crystal; space group; case; method; result
wurtzite zinc selenide; P6₃mc, No. 186; -; DFT (PBEsol); wavenumber of the lowest-lying optical phonon at the Brillouin zone centre (negative if imaginary) 55.36 cm^-1
rhombohedral Ga₄BAs₄Sb; R3m, No. 160; -; SevenNet-0 (machine-learned potential); wavenumber of the lowest-lying optical phonon at the Brillouin zone centre (negative if imaginary) 30.40 cm^-1
Ru2Cu; P-6m2; -; PET-OMat-S (machine-learned potential); wavenumber of the lowest-lying optical phonon at the Brillouin zone centre (negative if imaginary) 62.38 cm^-1
orthorhombic SrCdCu₄O₆; Pmm2, No. 25; -; MACE-MPA-0 (machine-learned potential); wavenumber of the lowest-lying optical phonon at the Brillouin zone centre (negative if imaginary) 48.40 cm^-1
V2Pd; Fmmm; -; hybrid DFT (HSE06); wavenumber of the lowest-lying optical phonon at the Brillouin zone centre (negative if imaginary) 55.43 cm^-1
cubic ScNbCo₄; F4̄3m, No. 216; -; DFT (r2SCAN); wavenumber of the lowest-lying optical phonon at the Brillouin zone centre (negative if imaginary) 86.31 cm^-1
hexagonal Li₆AsBi; P6̄m2, No. 187; -; PET-OMat-S (machine-learned potential); wavenumber of the lowest-lying optical phonon at the Brillouin zone centre (negative if imaginary) 57.58 cm^-1
monoclinic ordered Sr₂SeBr₀.₅Cl₁.₅; Cm, No. 8; on the lattice of Sr4Te2BrCl3; DFT (r2SCAN); "wavenumber of the lowest-lying optical phonon at the Brillouin zone centre (negative if imaginary) 51.57 cm^-1; average high-frequency dielectric constant 3.412; static refractive index n(0) averaged over directions 1.847"
RbZnP; P63/mmc; -; DFT (PBEsol); wavenumber of the lowest-lying optical phonon at the Brillouin zone centre (negative if imaginary) 55.14 cm^-1
rhombohedral Hf₂AlN; R3̄m, No. 166; -; DFT (PBEsol); "wavenumber of the lowest-lying optical phonon at the Brillouin zone centre (negative if imaginary) 105.7 cm^-1; 300 K lattice-scattering resistivity in the basal plane 21.45 μΩ-cm; ρc (phonon-limited, 300 K) 22.96 μΩ-cm; electron-phonon coupling strength λ 0.372; electron mean free path λ (300 K) 8.173 nm"
cubic ordered LaIn₀.₅Al₀.₅; Fm3̄m, No. 225; -; DFT (PBEsol); wavenumber of the lowest-lying optical phonon at the Brillouin zone centre (negative if imaginary) 114.8 cm^-1
orthorhombic BaSrZnGe; Amm2, No. 38; -; hybrid DFT (HSE06); wavenumber of the lowest-lying optical phonon at the Brillouin zone centre (negative if imaginary) 75.42 cm^-1